Computed values

Sr2Ir3O8 (R-3m)
functional: optB86b-vdW
remark: doubtful: it includes the strain energy of another functional's geometry
formation energy: -1.60 eV per atom

monoclinic CuSb4AlTe8 (C2/m), atomically thin sheet, 1L
functional: SevenNet-0 (machine-learned potential)
remark: doubtful: it includes the strain energy of another functional's geometry
formation energy: -0.17 eV per atom

orthorhombic SnCa5SrGeO2 (Amm2)
functional: SevenNet-0 (machine-learned potential)
formation energy: -1.61 eV per atom

monoclinic PbSi3C3Sn (Pm)
functional: rSCAN
remark: doubtful: it includes the strain energy of another functional's geometry
formation energy: 0.43 eV per atom

trigonal WSSe (P3m1), atomically thin sheet, 1L
functional: GGA-PBE
remark: doubtful: it includes the strain energy of another functional's geometry
formation energy: -0.69 eV per atom

rhombohedral MgHfO3 (magnesium hafnate) (R-3)
functional: GGA-PBE
formation energy: -3.20 eV per atom

La2Al3Ru (R-3m)
functional: PET-OMat-S (machine-learned potential)
formation energy: -0.46 eV per atom

monoclinic AgAuNiPd (Cm)
functional: DFT-LDA
remark: doubtful: it includes the strain energy of another functional's geometry
formation energy: 0.11 eV per atom

Cd2Hg3ZnTe6 (Cm)
functional: MACE-MPA-0 (machine-learned potential)
formation energy: -0.34 eV per atom

monoclinic Bi3SbTe6 (Pm), atomically thin sheet, 1L
functional: r²SCAN+rVV10
formation energy: -0.17 eV per atom

orthorhombic InAl3PAs3 (Pmm2)
functional: DFT-LDA
remark: doubtful: it includes the strain energy of another functional's geometry
formation energy: -0.40 eV per atom

orthorhombic NbTa2CN2 (Amm2)
functional: DFT-LDA
remark: doubtful: it includes the strain energy of another functional's geometry
formation energy: -1.31 eV per atom